DFT results

Crystal  Symmetry  System  expt.  Functional  Remark  Result
W₂Pt₄Cu intermetallic  I4/mmm  -  -  r2SCAN meta-GGA  -  bulk modulus 263 GPa
K₈H₂(OH)  P4/nmm  -  -  r2SCAN+rVV10  -  density 1.05 g/cm³; energy above competing phases 20 meV/atom; cohesive energy 1.89 eV/atom; states at Fermi level 0.30 per eV per atom
Sr₅La₃Ru₄Ta₄O₂₄ (010) surface  P1  -  -  r2SCAN meta-GGA  -  surface energy 1.39 J/m2
Ga₅V₄O₁₆(PO₄)·H₂O  P1  -  -  HSEsol  -  net moment 0.00 μB/atom
Zr₅Bi₃ intermetallic  P6₃/mcm  (11-20) surface plane  -  r2SCAN+rVV10  -  surface energy 1.23 J/m2
Sb₃AsI₁₂Br₈Cl₂₄  P-1  -  -  rev-vdW-DF2  -  net moment 0.00 μB/atom
YCdAsSe  P3m1  -  -  r2SCAN+rVV10  -  theoretical band gap 1.37 eV
Ag₄Mg₈Al₃CrTe₁₆  P-4m2  -  -  r2SCAN meta-GGA  -  density 4.50 g/cm³; energy above competing phases 44 meV/atom; cohesive energy 3.06 eV/atom; states at Fermi level 0.08 per eV per atom
In8W7Se15S7  R3  -  -  r2SCAN meta-GGA  -  shear modulus 14 GPa; Young's modulus 36 GPa
K₂TlIn₃O₆ (potassium thallium indium oxide)  C2/m  -  -  HSE06 hybrid DFT  -  theoretical band gap 2.90 eV
GdAg₁₁GaAs₃Se₁₆ (110) surface  Cm  -  -  r2SCAN+rVV10  may be polar  surface energy 0.40 J/m2
SrZn₁₃S₁₄ (strontium zinc sulfide)  P3  -  -  r2SCANh  -  theoretical band gap 3.35 eV
Sc₂WAl₃ intermetallic  P4₃32  (310) surface plane  -  r2SCAN meta-GGA  -  surface energy 1.63 J/m2
Ir5Ge3  R-3m  (01-15) surface  -  r2SCAN meta-GGA  -  surface energy 1.77 J/m2
SbSeBr  P21/m  (10-2) surface  -  r2SCAN+D4  -  ionization energy 5.95 eV
Gd₃Ir intermetallic  Pnma  (010) surface plane  -  r2SCAN+rVV10  -  surface energy 1.05 J/m2
NaNd₂Co₂Si₂ (sodium neodymium cobalt silicide)  I4/mmm  -  -  r2SCAN+rVV10  -  volume 21.7 Å³/atom
HfTaB4  R-3m  -  -  r2SCAN meta-GGA  -  bulk modulus 274 GPa
Al₄SbAs₃  P6₃mc  -  -  r2SCAN+rVV10  -  bulk modulus 71 GPa
Sr2SnS3  P-3m1  -  -  HSE06+D3  -  theoretical band gap 2.23 eV
Mg₂PI  Pna2₁  -  -  HSE06 hybrid DFT  -  energy of formation -0.80 eV/atom
CaAl₂S₄ (calcium thioaluminate)  Pnma  -  -  r2SCAN meta-GGA  -  density 2.45 g/cm³; energy above competing phases 29 meV/atom; cohesive energy 4.62 eV/atom
zinc-blende GeSi  F-43m  -  Si0.5Ge0.5 (alloy, amorphous): optical gap = 1.45 eV (film, hydrogenated a-Si,Ge:H, about 50 at.% Ge, glow discharge, Tauc plot)  r2SCAN meta-GGA  -  theoretical band gap 0.78 eV
Pt₈Pb intermetallic  R-3m  (0001) surface plane  -  r2SCAN meta-GGA  -  surface energy 0.78 J/m2